First-principles data

DFT (LDA) run on cobalt diselenide in Fd-3m, (001) surface plane, 7.2 Å thin film (remark: doubtful: it includes the strain energy of another functional's geometry) finished: surface energy = 0.64 J/m²
DFT (LDA) run on Y4Al2O in I4/mmm, (100) surface plane, 6.8 Å thin film (remark: doubtful: it includes the strain energy of another functional's geometry) finished: surface energy = 1.25 J/m²
MS1 run on full-Heusler NbNi2Ga, (110) surface plane, 8.4 Å thin film (remark: doubtful: it includes the strain energy of another functional's geometry) finished: surface energy = 2.03 J/m²
HSE12s+SOC run on IrBiSe in P213, (001) surface, 6.3 Å film (remark: doubtful: it includes the strain energy of another functional's geometry) finished: surface energy = 0.92 J/m²
DFT-PBEsol run on hafnium germanate in P-421m, (100) surface plane, 4.6 Å thin film finished: surface energy = 1.10 J/m²
DFT-PBEsol run on La2Ir in P-3m1, (10-10) surface plane, 14.6 Å thin film finished: surface energy = 0.97 J/m²
LDA+U run on permanganate of potash in Pnma, (001) surface plane, 11.1 Å thin film (remark: doubtful: it includes the strain energy of another functional's geometry) finished: surface energy = 0.25 J/m²
DFT-PBEsol run on plumbic oxide in Pnma, (001) surface plane, 11.3 Å thin film finished: surface energy = 1.23 J/m²
r2SCAN+rVV10 run on L21 HfNi2Sn, (110) surface plane, 8.8 Å thin film finished: surface energy = 1.87 J/m²
HSE12s run on WNi3Zn2 in P4/mmm, (110) surface plane, 7.5 Å thin film (remark: doubtful: it includes the strain energy of another functional's geometry) finished: surface energy = 2.13 J/m²
DFT-PBEsol run on Pb6S5 in C2/m, (110) surface plane, 17.6 Å thin film finished: surface energy = 0.35 J/m²
DFT-HSE06 run on MoPt2 in Immm, (100) surface, 6.9 Å film (remark: doubtful: it includes the strain energy of another functional's geometry) finished: surface energy = 2.67 J/m²